DFT results

Q: What does GFN1-xTB (tight binding) give for Si2CGe (space group P3m1) (+1% biaxial strain in the (10-10) plane)?
A: The density of states within about 0.2 eV of the Fermi level is 0.057 states/eV per atom, the energy relative to the unstrained cell is 2.495 meV/atom and the mean in-plane stress, positive in tension is 2.380 GPa.

Task: estimate the PBEsol+SOC result for CsGaCuAs2 (space group P-4m2, no. 115) (remark: doubtful).
Answer: density of states within about 0.2 eV of the Fermi level 0.212 states/eV per atom